{"compound": "Zr2MoGe2", "space_group": "P4/mbm", "system": "+1% biaxial strain in the (100) plane", "method": "r2SCAN", "remark": "doubtful: the k-mesh, or the interpolation on it, may be too coarse", "density of electronic states g(E) within roughly 0.2 eV on either side of the Fermi level [states/eV per atom]": 0.269}
{"compound": "cubic BaNaNbO₆Pb", "space_group": "No. 216", "method": "TASK", "remark": "doubtful", "directionally averaged hole effective mass (harmonic mean) [m0]": 1.521}
{"compound": "tetragonal AuRhVZn", "space_group": "No. 119", "system": "constrained to the TaRhAuZn lattice", "method": "BEEF-vdW", "density of electronic states g(E) within roughly 0.2 eV on either side of the Fermi level [states/eV per atom]": 1.005, "average Fermi velocity [10⁵ m/s]": 2.342, "spin polarisation near the Fermi level [%]": 52.03, "maximum local spin moment [Bohr magnetons]": 1.692}
{"compound": "Ag7Al", "space_group": "P-1", "method": "PET-MAD-S 1.6 (machine-learned potential)", "E_form [eV atom⁻¹]": 0.00}
{"compound": "CaZnAs", "space_group": "C2/m", "method": "PBEsol+D3", "directionally averaged hole effective mass (harmonic mean) [m0]": 0.727, "Hill shear modulus [GPa]": 28.44, "modulus of elasticity (Hill average) [GPa]": 74.35, "VRH Poisson's ratio": 0.307, "polycrystalline longitudinal elastic wave velocity v_l [km/s]": 4.675}
{"compound": "In2Al4N5Sb", "space_group": "P3m1", "method": "r2SCAN", "mean atomic volume [Å^3/atom]": 14.4}
{"compound": "NbB2", "space_group": "P6/mmm", "system": "on the lattice of CrB2", "method": "WC", "density of electronic states g(E) within roughly 0.2 eV on either side of the Fermi level [states/eV per atom]": 0.227, "average Fermi velocity [10⁵ m/s]": 10.79}
{"compound": "tetragonal HNZr", "space_group": "No. 129", "method": "r2SCAN", "D_calc [g/cm³]": 5.037, "⟨d_NN⟩ [Å]": 2.212}
{"compound": "urea phase I (CH₄N₂O)", "system": "pressurized to 4 GPa", "method": "TASK", "directionally averaged hole effective mass (harmonic mean) [m0]": 4.977}
{"compound": "monoclinic AuNiO₂", "space_group": "No. 15", "method": "AM05", "density of electronic states g(E) within roughly 0.2 eV on either side of the Fermi level [states/eV per atom]": 0.507, "spin polarisation near the Fermi level [%]": 5.22, "maximum local spin moment [Bohr magnetons]": 0.576}
{"compound": "cubic LaAlO3", "space_group": "Pm-3m", "method": "r²SCANh", "calculated direct band gap [eV]": 4.924, "median optical excitation energy [eV]": 10.44, "measured": "LaAlO3 (perovskite, R-3c): band gap = 5.6 eV"}
{"compound": "hexagonal AlCoMg₂", "space_group": "No. 194", "method": "PBEsol", "mean atomic volume [Å^3/atom]": 16.4}